Calculations on N on O's site in HfZrO4 [Pc] (polar orthorhombic phase, Hf and Zr in alternate (001) planes, charge +2, spin 1/2, on the O site with 2 Hf and 1 Zr at a mean 2.11 Å, about C1 symmetry, nucleus: Zr with 7 O at 2.02 to 2.45 Å, 3.25 Å from the atom with the most spin) with DD-PBE0 on HSE06 geometries (remark: the isotropic part lacks core polarization) yield a ⁹¹Zr dipolar hyperfine term T (A∥ = a_iso + 2T) of -2.28 MHz. Calculations on Fe_Zr in monoclinic zirconium(IV) oxide [P21/c] (charge +1, spin 5/2, about C1 symmetry, nucleus: Zr with 7 O at 2.04 to 2.29 Å, 3.15 Å from the atom with the most spin) with DD-PBE0 on HSE06 geometries (remark: hardly checked against measurements for such a metal; the isotropic part lacks core polarization) yield a ⁹¹Zr dipolar hyperfine term T (A∥ = a_iso + 2T) of -0.53 MHz.